Simulation summary

formula & symmetry & system & functional & remark & result \\
\hline
Pt3Pd4NiSi8 & Pm & uniaxially strained by -1.5% along [100] & r2SCAN & - & density of states N(E) averaged over approximately EF ± 0.4 eV 0.242 states/eV per atom \\
Ag5Pb2O6 & P-31m & -3.6% uniaxial strain along [0001], other dimensions held & PBE & - & density of states N(E) averaged over approximately EF ± 0.4 eV 0.113 states/eV per atom; strain energy Es 12.19 meV/atom; σ (uniaxial, tension positive) -6.620 GPa \\
LiAg2Al & Fm-3m & - & r2SCAN & - & density of states N(E) averaged over approximately EF ± 0.4 eV 0.236 states/eV per atom \\
Ba2LaCu2NbO8 & P4/mmm & - & PBEsol & doubtful & density of states N(E) averaged over approximately EF ± 0.4 eV 0.163 states/eV per atom \\
In6O & R-3m & - & LDA & - & density of states N(E) averaged over approximately EF ± 0.4 eV 0.409 states/eV per atom \\
CoNi2Al3 & P4/mmm & -1% biaxial strain in the (001) plane & r2SCAN & - & density of states N(E) averaged over approximately EF ± 0.4 eV 0.408 states/eV per atom; spin polarization near EF 10.06 %; maximum local spin moment 0.646 μ_B \\
Zn7SeTe6 & R-3m & in the unit cell of Cd7SeTe6 & LDA & doubtful & density of states N(E) averaged over approximately EF ± 0.4 eV 0.400 states/eV per atom \\
ZrHfSi2 & Pm & on the lattice of ZrTiSi2 & PBE & - & density of states N(E) averaged over approximately EF ± 0.4 eV 0.259 states/eV per atom \\